Within G0W0@ωB97X-D3(BJ)//ωB97X-D3(BJ), gaseous Ta(NEtMe) (name: (ethylmethylamido)tantalum) (remark: not checked against measurements) is found to have a binding energy of occupied level 1, counted from the highest, with levels of like energy grouped of 6.3 eV, a binding energy of occupied level 2, counted from the highest, with levels of like energy grouped of 6.4 eV, a binding energy of occupied level 3, counted from the highest, with levels of like energy grouped of 6.8 eV, a binding energy of occupied level 4, counted from the highest, with levels of like energy grouped of 7.2 eV, a binding energy of occupied level 5, counted from the highest, with levels of like energy grouped of 9.1 eV and a binding energy of occupied level 6, counted from the highest, with levels of like energy grouped of 11.6 eV.
A nearest-neighbor N(O)–Ta(Hf) pair in monoclinic HfO2 [P2_1/c] (on the O site with 3 Hf neighbours at a mean 2.08 Å, net spin 1 μB at charge +3 and 0 μB at charge +2, in a metastable form at charge +2) was studied in HISS (remark: one charge is never the lowest (negative U); the pair isn't bound at some charges; this method missed its lab check), where its (3+/2+) triple donor level above the valence band equals 2.38 eV and its (3+/2+) triple donor level below the conduction band equals 4.19 eV.
Within harmonic transition-state theory on rev-vdW-DF2, scission of surface-bound (CH3)2NNH2 into surface-bound N(CH3)2 and NH2 on Mo(110) predosed with I to 5.3 atoms/nm² (1.12 nm² cell) (remark: this method missed its lab check on clean surfaces' barriers; the barrier may be too high, as the path starts above the reactants' lowest state; the layer rearranges into a higher form than its reference, and a lower one may exist; any barrier to entering the layer is left out; may be too fast, as any rise to the separated fragments isn't counted) is found to have a log10 of the reactive sticking coefficient at 300 °C, neglecting site blocking by the layer of -3.9.
Within r2SCAN with HSE06 band edges, a Zn(Ba) center in rhombohedral BaTiO3 (in the growth that favours it most, with chemical potentials relative to the elements of -2.18 eV for Zn and -5.79 eV for Ba) (remark: not converged with the cell's size; not checked against measurements) is found to have a charge-state -2 formation energy (EF at the VB maximum) of 9.91 eV.